DFT results

Within r2SCAN+rVV10, CaNi3PdGa6 [Amm2, no. 38] (remark: doubtful: it includes the strain energy of another functional's geometry) is found to have an enthalpy of mixing ΔH_mix from the P-6m2 end members CaPd4Ga6 and CaNi4Ga6 of -2.039 meV atom⁻¹. Within r2SCAN+rVV10, CaNiPd3Ga6 [P-6m2, no. 187] (remark: doubtful: it includes the strain energy of another functional's geometry) is found to have an enthalpy of mixing ΔH_mix from the P-6m2 end members CaPd4Ga6 and CaNi4Ga6 of -16.75 meV atom⁻¹.